DFT results

At the r²SCAN level, Ce at the Ga position (CeGa) in CuAu-I GaAlAs₂ (ordered alloy) shows a Q_Bader(Ce), q = +1 of 1.65 e and a Q_Bader(Ce), q = 0 of 1.62 e.
At the r²SCAN level, Ce at the B position (CeB) in Al₇BN₈ in Cm (ordered alloy) (remark: may be far off, from a poor partition) shows a Q_Bader(Ce), q = +1 of 2.06 e, a Q_Bader(Ce), q = 0 of 1.81 e and a Q_Bader(Ce), q = -2 of 1.77 e.
At the r²SCAN level, Ce at the Zr position (CeZr) in zircon-type ZrSiO₄ shows a Q_Bader(Ce), q = 0 of 2.52 e and a Q_Bader(Ce), q = -1 of 2.20 e.